Simulation summary

Within r2SCAN+rVV10, a Ru atom (bonded to 8 C) of intact adsorbed RuCpEt(CO)2 on clean TiN(100) slab (adsorbate coverage of 0.86 per nm²) is found to have a d_min(Ru–C) of 1.86 Å, a largest bond length d(Ru–C) of 2.32 Å and a height h above the top non-H atom of the adsorbate-free slab of 3.2 Å.